O-site N dopant in low-density a-InGaZnO$_4$ (4.75 g/cc), n-type limit (E$_F$ at the CBM), references ½N$_2$ and ½O$_2$; HSE06 (remark: a learned potential made the glass; not checked against measurements, and a related check on crystals missed; a single hole may be bound too weakly); standard deviation over sites of the formation energy (charge 0): 0.21 eV